Computed values

crystal; symmetry; system; method; remark; result
wurtzite AlN; #186; interstitial phosphorus atom; HSE; -; "r_min(P–N), charge state q = +5 1.65 Å; r_min(P–N), charge state q = +3 1.72 Å; r_min(P–N), charge state q = +1 1.72 Å; r_min(P–N), charge state q = 0 1.65 Å; r_min(P–N), charge state q = -1 1.72 Å"
InAl7N8; Cm; P on In's site, an ordered alloy; DD-RSH-CAM; -; "r_min(P–N), charge state q = +2 1.68 Å; Δr(P) from the lattice site, q = +2 0.03 Å; r_min(P–N), charge state q = 0 1.75 Å; Δr(P) from the lattice site, q = 0 0.12 Å"
orthorhombic Si₂CN₄; #41; phosphorus substitutional on carbon; r²SCAN; this charge state isn't settled; "r_min(P–N), charge state q = -3 1.56 Å; Δr(P) from the lattice site, q = -3 1.19 Å"
wurtzite GaN; #186; interstitial phosphorus atom; DD-RSH-CAM; the guest may have taken a host atom's site; r_min(P–N), charge state q = +5 1.66 Å